First-principles data

| Crystal | Space group | System | Method | Result | expt. |
|---|---|---|---|---|---|
| orthorhombic ScTi3N4 (scandium titanium nitride) | #65 | - | DFT (r2SCAN) | shear modulus 194 GPa; Young's modulus 472 GPa | - |
| tetragonal Bi4Sr8H2O | #139 | - | Meep, on r2SCAN with the gap of HSE06 | wire grid's extinction ratio at 248 nm 24.6 dB; wire grid's transmittance at 248 nm 44 % | - |
| scheelite-type VYO4 | - | (112) face | r2SCAN+rVV10 | surface energy 1.23 J/m2 | - |
| orthorhombic HfNb2C2 (hafnium niobium carbide) | #71 | - | DFT (r2SCAN) | magnetic moment 0.00 μB/atom | - |
| orthorhombic Ca2ZrO4 (calcium zirconium oxide) | #61 | - | DFT (r2SCAN) | magnetic moment 0.00 μB/atom | - |
| CeOs2RhB2 | Cmmm | - | DFT (r2SCAN) | density 13.34 g/cm³; energy above competing phases 19 meV/atom; cohesive energy 6.88 eV/atom; states at Fermi level 0.78 per eV per atom | - |
| tetragonal La-Cu-Ga compound LaCu2Ga2 | #139 | - | DFT (r2SCAN) | magnetic moment 0.00 μB/atom | - |
| NiAs-type VP | - | - | DFT (r2SCAN) | density 4.85 g/cm³; energy above competing phases -69 meV/atom; cohesive energy 4.94 eV/atom; states at Fermi level 0.38 per eV per atom | density 4.7 g/cm³ (NiAs type, 298 K) |
| orthorhombic La5Zn2O2 (lanthanum zinc oxide) | #46 | - | r2SCAN+rVV10 | formation energy -1.47 eV/atom | - |
| trigonal ordered WSe0.5S1.5 | #156 | - | r2SCAN+rVV10 | lattice thermal conductivity along a at 300 K by the Boltzmann equation in r2SCAN 130.09 W/(m K); lattice thermal conductivity along b at 300 K by the Boltzmann equation in r2SCAN 130.09 W/(m K); lattice thermal conductivity along c at 300 K by the Boltzmann equation in r2SCAN 1.75 W/(m K); free path beyond which half of the heat is carried at 300 K by the Boltzmann equation in r2SCAN 267.5 nm; mean lattice thermal conductivity with one isotope of each element at 300 K by the Boltzmann equation in r2SCAN 106.92 W/(m K); share of the heat-carrying phonons' scattering that is by four-phonon collisions at 300 K by the Boltzmann equation in r2SCAN 4.8 % | - |
| rhombohedral Y-Fe-Al compound Y2FeAl3 | #166 | - | r2SCAN+DMFT at 600 K with a fixed double counting | daylight transmittance of a metal's 10 nm film by DMFT 25 %; paramagnet's gap in DMFT's optics 0.0 eV; weight of the conductivity under 0.5 eV by DMFT, as a share of the bands' 90 %; absorption coefficient at 5000 nm by DMFT 27.3 per μm; reflectance at 5000 nm by DMFT 84 %; solar absorptance of a flat surface by DMFT 41 % | - |
| BaY2NiO5 | Immm | (011) surface | DFT (r2SCAN) | surface energy 1.15 J/m2 | - |
| defect zinc-blende Si3P4 | - | - | hybrid DFT (HSE06) | lattice thermal conductivity along a at 300 K by the Boltzmann equation in HSE06 38.56 W/(m K); lattice thermal conductivity along b at 300 K by the Boltzmann equation in HSE06 38.56 W/(m K); lattice thermal conductivity along c at 300 K by the Boltzmann equation in HSE06 38.56 W/(m K); free path beyond which half of the heat is carried at 300 K by the Boltzmann equation in HSE06 123.1 nm; mean lattice thermal conductivity with one isotope of each element at 300 K by the Boltzmann equation in HSE06 39.31 W/(m K); share of the heat-carrying phonons' scattering that is by four-phonon collisions at 300 K by the Boltzmann equation in HSE06 4.1 % | - |
| HfNbC2 | I41/amd | - | DFT (r2SCAN) | magnetic moment 0.00 μB/atom | - |
| monoclinic Ba-Rh-Pb compound BaRhPb | #12 | - | r2SCAN+rVV10 | bulk modulus 40 GPa | - |
| hexagonal Ti3GeN2 | #194 | (10-10) face | DFT (r2SCAN) | work function 3.30 eV | - |
| tetragonal In3CuSb2Te2 | #115 | - | HSE06+D3 | calculated band gap 0.72 eV | - |
| orthorhombic SrV2O6 (strontium vanadium oxide) | #60 | - | DFT (r2SCAN) | bulk modulus 100 GPa | - |
| rock-salt SrTe | Fm-3m | - | r2SCAN+rVV10 | binding energy of the indirect exciton with the ions' screening 0.0460 eV; binding energy of the lowest exciton with the ions' screening 0.0460 eV; radius of the lowest exciton with the ions' screening 16.9 Å; share by which the ions weaken the binding of the lowest exciton, be it direct or indirect 47 %; phonon energy under which nine tenths of the ions' screening lies 21 meV | - |
| ZnBeO2 | I-42d | - | DFT (r2SCAN) | density 4.93 g/cm³; energy above competing phases 43 meV/atom; cohesive energy 5.00 eV/atom | - |
| NbCoRu2 | Amm2 | - | DFT (r2SCAN) | density 10.56 g/cm³; energy above competing phases 112 meV/atom; cohesive energy 6.02 eV/atom; states at Fermi level 1.12 per eV per atom | - |
| hexagonal ZrReGe (zirconium rhenium germanide) | #189 | - | isotropic Eliashberg theory in r2SCAN | superconducting temperature by isotropic Eliashberg theory 0.0 K | - |
| monoclinic LaMoO4 (lanthanum molybdenum oxide) | #14 | - | hybrid DFT (HSE06) | formation energy -2.65 eV/atom | - |
| hexagonal Th2NiSi3 (thorium nickel silicide) | #187 | - | DFT (r2SCAN) | bulk modulus 125 GPa | - |